formula, system, functional, remark, result
reaction Ni(CH2CHCH2)(Cp)* + H* → Ni(CH2CHCH2)* + CpH* on Al/Ni-terminated NiAl(110), -, optB88-vdW//rev-vdW-DF2, this method puts whole depositions too far uphill, "reaction energy relative to isolated adsorbed species, without coadsorbate interactions -0.47 eV"
amorphous TiO₂ with 4.1 OH/nm², "reaction [C4H9S]* + Ru(tmm)(CO)3 → [C4H9S]Ru(tmm)(CO)2* + CO (Ru(tmm)(CO)3 = tricarbonyl(trimethylenemethane)ruthenium) at a full inhibitor layer of butanethiol (bound by BuSH + OH* → C4H9S* + H2O; 2.7 per nm²), less one molecule per cell,, 1.46 nm² periodic slab model", ωB97M-V//r2SCAN+rVV10, not checked against measurements; one patch of a glass that a learned potential made, "ΔE_rxn (separated reactants → adsorbed products) -0.26 eV; overall reaction energy, separated reactants to separated products -0.06 eV"
amorphous Al₂O₃ with 7.2 OH/nm², "reaction [CHO2]* + Mo(CO)6 → [CHO2]Mo(CO)5* + CO at a full inhibitor layer of HCOOH (bound by HCOOH + OH* → CHO2* + H2O; 4.5 per nm²), less one molecule per cell,, 1.11 nm² periodic slab model", r2SCAN+rVV10, not checked against measurements; one patch of a glass that a learned potential made; the slab has a lower form, "ΔE_rxn (separated reactants → adsorbed products) 0.12 eV; overall reaction energy, separated reactants to separated products 0.14 eV"
clean Pt(111), "reaction HfI4 → HfI3* + I*, 1.07 nm² periodic slab model", rev-vdW-DF2//r2SCAN+rVV10, not checked against measurements; its electronic state is in doubt, "reaction energy from the separated reactants to the adsorbed products, with the surface annealed -3.96 eV"
clean W(110), "reaction C2H5S* → C2H5* + S* at a full inhibitor layer of diethyl sulfide (bound by Et2S → C2H5S* + C2H5*; 2.7 per nm²), 1.48 nm² periodic slab model", RPBE//r2SCAN+rVV10, r2SCAN+rVV10 missed its lab check on layers' densities and losses; the products may lie far above their lowest places, ΔE_rxn to the adsorbed products -0.46 eV
clean Cu(111), "reaction MoOCl4 → MoOCl3* + Cl*, 0.88 nm² periodic slab model", rev-vdW-DF2//r2SCAN+rVV10, not checked against measurements, ΔE_rxn (separated reactants → adsorbed products) -2.22 eV
the reaction RuO(PhEt)* → Ru(PhEt)* + O* on Ru(10-15), PhEt: ethylbenzene, optB88-vdW//rev-vdW-DF2, this method puts whole depositions too far uphill, "reaction energy relative to isolated adsorbed species, without coadsorbate interactions -0.54 eV"
the reaction AlH2(N(CH3)2)* → AlH(N(CH3)2)* + H* on Al-terminated θ-CuAl2(001), -, r2SCAN+rVV10//rev-vdW-DF2, this method puts whole depositions too far uphill, "reaction energy relative to isolated adsorbed species, without coadsorbate interactions 0.36 eV"
clean Mo(110), "reaction Ru(EtCp)(dmpd) → Ru(dmpd)* + EtCp* (Ru(EtCp)(dmpd) = (2,4-dimethylpentadienyl)(ethylcyclopentadienyl)ruthenium), 1.12 nm² periodic slab model", r2SCAN+rVV10, not checked against measurements, ΔE_rxn (separated reactants → adsorbed products) -4.27 eV
amorphous SiO₂ with a surface OH density of 4.1 nm⁻², "etch step (*O)SiCl3 + HCl(g) + H2O(g) → *OH + H2O(g) + SiCl4(g) (HCl breaking the last Si-O back bond, with H2O as the proton's relay; once the site has reacted with 2 HCl), central Si with r(Si–O) = 1.61 Å and r(Si–Cl) = 2.01, 2.03, 2.04 Å before reaction, scissile bond 1.61 Å, A_cell = 1.45 nm²", HSE06-D3(BJ)//r2SCAN+rVV10 with a ωB97M-V cluster correction, "not checked against measurements; one patch of a glass that a learned potential made; one site of one small amorphous model; the surface is metastable, as it has a lower form", overall reaction energy (isolated reactants to isolated products) 0.35 eV; relative energy of the adsorbed product state (separated reactants = 0) -0.29 eV; energy to remove the two co-adsorbed product molecules to the gas phase 0.64 eV
β-Si₃N₄(0001) with respective NH₂ and NH surface densities of 6.0 and 6.0 nm⁻², "reaction N-SiH2I* + NH2 → N-SiH2(NH2)* + I (ligand's substitution by a radical; following N-H* + SiH2I2 → N-SiH2I* + HI; the grafted Si is bonded to one NH of the surface), computational cell spanning 1.50 nm^2", HSE06-D3(BJ)//r2SCAN+rVV10, not checked against measurements; its electronic state is in doubt, relative energy of the adsorbed product state before desorption (separated reactants = 0) -1.33 eV; ΔE_des (gaseous product) 0.48 eV
a-SiN:H with 20 at.% H (Si₄₄N₆₂H₂₆ model), "reaction Si-N + HF → Si-F + H-N of one molecule with one Si-N bond, at one 1.79 Å bond picked for a low transition state, with the attacked Si bonded to 1 H and 3 N, and the leaving N to 1 H and 2 Si at angles of 109° and 136° to the bond", PBE0-D3(BJ) on r2SCAN+rVV10 geometries, the same calculation in r2SCAN+rVV10 missed its lab check on reaction energies; the glass is a bond-switching model; the molecule falls apart with no barrier, "energy change on reaction, starting from the free gas and the gas-free glass (negative when favoured) -1.76 eV"
amorphous Ta₂O₅ with 4.7 OH/nm², "reaction MoOCl4 → MoOCl3* + Cl* (with one of the surface's O pulled off it and onto the Mo), 1.27 nm² periodic slab model", rev-vdW-DF2//r2SCAN+rVV10, not checked against measurements; one patch of a glass that a learned potential made; other bonds change too; the slab has a lower form, ΔE_rxn (separated reactants → adsorbed products) -1.58 eV
Cu₂O(100) with 5.6 bridging OH per 100 Å² (model for the native oxide on copper), "reaction Ru(EtCp)(dmpd) → C14H19Ru* + H* (by C-H scission; Ru(EtCp)(dmpd) = (2,4-dimethylpentadienyl)(ethylcyclopentadienyl)ruthenium), 1.43 nm² periodic slab model", rev-vdW-DF2//r2SCAN+rVV10, not checked against measurements, ΔE_rxn (separated reactants → adsorbed products) 0.21 eV
reaction Al(C2H5)(acac)* → Al(acac)* + C2H5* on Al/Sc-terminated Al3Sc(111), acac: acetylacetonate, rev-vdW-DF2, this method puts whole depositions too far uphill, "reaction energy relative to isolated adsorbed species, without coadsorbate interactions 0.40 eV"
"MoSi₂(101̄1) surface reaction SiH₂I₂* → SiH₂I* + I* (hexagonal crystal structure, Si-terminated slab)", -, r2SCAN+rVV10//rev-vdW-DF2, not checked against measurements; the surface itself rearranges, "reaction energy relative to isolated adsorbed species, without coadsorbate interactions -1.54 eV"
hydrogenated amorphous silicon-carbon alloy (a-SiC:H) with 42 at.% H (model composition Si₄₀C₄₄H₆₀), "reaction Si-H + HCl → Si-Cl + H2 of one molecule with one Si-H bond, at one 1.49 Å bond picked for a low transition state and for a low product, with the attacked Si bonded to 1 H and 3 C, and the leaving H to 1 Si", rev-vdW-DF2 on r2SCAN+rVV10 geometries, the same calculation in r2SCAN+rVV10 missed its lab check on reaction energies; the glass is a bond-switching model, "reaction energy ΔE (from the isolated molecule and bare glass, byproduct released as gas, negative if favorable) -1.09 eV"
amorphous HfO₂ with 6.7 OH/nm², "reaction [C4H9S]* + Hf(OtBu)4 → OtBu* + [C4H9S]Hf(OtBu)3 (Hf(OtBu)4 = tetrakis(tert-butoxo)hafnium) at a full inhibitor layer of butanethiol (bound by BuSH + OH* → C4H9S* + H2O; 3.3 per nm²), 1.19 nm² periodic slab model", ωB97M-V//r2SCAN+rVV10, not checked against measurements; one patch of a glass that a learned potential made; the separated products may be too high, "overall reaction energy, separated reactants to separated products 0.32 eV"
"cleavage of nitrogen from surface-bound CH₃N, with CH₃ and N both staying adsorbed, on C54-TiSi₂(111) terminated by silicon", -, RPBE//rev-vdW-DF2, not checked against measurements, "reaction energy relative to isolated adsorbed species, without coadsorbate interactions -0.34 eV"
the reaction cyclo[CCHCHCHCH]* → cyclo[CCCHCHCH]* + H* on Al/Rh-terminated RhAl(110), -, rev-vdW-DF2, not checked against measurements, "reaction energy relative to isolated adsorbed species, without coadsorbate interactions -0.15 eV"
amorphous HfSiO4, "reaction Hf-O + H2 → Hf-H + H-O of one molecule with one Hf-O bond, at one 1.94 Å bond picked for a low transition state and for a low product, with the attacked Hf bonded to 7 O, and the leaving O to 2 Hf at an angle of 122° to the bond", PBE0-D3(BJ) on r2SCAN+rVV10 geometries, the same calculation in r2SCAN+rVV10 missed its lab check on reaction energies; a learned potential made the glass; other bonds change too; the search is unsure in glasses with a metal; the attacked bond doesn't fully break, "energy change on reaction, starting from the free gas and the gas-free glass (negative when favoured) 0.08 eV"
the reaction CH3CCHC* → CH2CCHC* + H* on Co/Si-terminated CoSi(100), -, r2SCAN+rVV10//rev-vdW-DF2, not checked against measurements; the slab's lower magnetic state isn't used, "reaction energy relative to isolated adsorbed species, without coadsorbate interactions 0.50 eV"
reaction Ti(NH3)CpCl3* → Ti(NH2)CpCl3* + H* on N/Ti-terminated TiN(100), -, r2SCAN+rVV10//rev-vdW-DF2, this method puts whole depositions too far uphill, "reaction energy relative to isolated adsorbed species, without coadsorbate interactions -0.60 eV"
the reaction Al(CH3CH(CH2)CH3)3F* → Al(CH3CH(CH2)CH3)3* + F* on Al/Ir-terminated IrAl(110), -, RPBE//rev-vdW-DF2, this method puts whole depositions too far uphill; a bond is so stretched that an adsorbate may be little more than its pieces, "reaction energy relative to isolated adsorbed species, without coadsorbate interactions 0.84 eV"